Computed values

HgPSb in P3m1, no. 156 was studied in optB86b-vdW, where its mean density of states in a window of roughly ±0.2 eV centred on E_F equals 0.298 states/eV per atom and its average v_F equals 9.341 10⁵ m/s.
Within PBEsol+D3(BJ), a (1 0 1)-oriented surface of copper aluminum selenide in P42/m, no. 84 (slab thickness = 16.7 Å) is found to have a VBM depth below vacuum of 5.74 eV.
Within PBEsol, MnPtCu2 in I4/mmm is found to have a lowest q = 0 optical phonon frequency ν_opt (minus sign if imaginary) of 154.2 1/cm.
Fe3CoPd2Ni6 in Pm was studied in r2SCAN, where its cell length a equals 5.120 Å, its unit-cell parameter b equals 3.568 Å and its lattice constant c equals 8.060 Å.